First-principles data

Compound & Space group & Case & Method & Remark & Result \\
\hline
ordered Hf$_{0.5}$Zr$_{0.25}$Ti$_{0.25}$N & C2/m, No. 12 & -2% axial strain in the [100] direction & DFT-r2SCAN & - & volume 11.1 Å³ per atom \\
SbNiO$_3$ & Pnma, No. 62 & - & DFT-HSE06 & not the ground state & calculated band gap 0.00 eV \\
Sr$_2$MgO$_2$I$_2$ & C2/m, No. 12 & - & DFT-HSE06 & - & calculated smallest direct gap 4.522 eV \\
CrPt$_7$ & Fm$\bar{3}$m, No. 225 & - & DFT-r2SCAN & - & density of states within about 0.2 eV of the Fermi level 1.412 states/eV per atom; shear modulus (Hill average) 70.10 GPa; Young's modulus (Hill average) 192.6 GPa; elastic constant C11 325.5 GPa; elastic constant C12 218.0 GPa; elastic constant C44 83.77 GPa \\
CoCuSn6 & R-3 & - & DFT-HSE06 & - & calculated band gap 0.00 eV \\
Al7P2AsSb4 & R3m & - & PET-OMAD-S (machine-learned potential) & - & formation energy -0.23 eV per atom \\
Ni$_2$TaAl & P4/mmm, No. 123 & - & DFT (LDA) & - & density of states within about 0.2 eV of the Fermi level 0.661 states/eV per atom; mean Fermi velocity 4.641 10⁵ m/s \\
Mg6S5Se & C2/m & - & DFT-PBEsol & doubtful & mean electron effective mass 0.33 electron masses \\